Computed values

DFT (PBEsol) gives the solute element Mo at the (100)-oriented free surface of cubic Cu (Fm-3m) (unreconstructed, with the step along [011], on the vicinal (9 -1 1) surface with terraces 11.4 Å wide, one Mo per 7.6 Å of step, with Mo in place of a top-layer Cu atom in the terrace's middle) a magnetic moment on the Mo atom of 1.9 μB.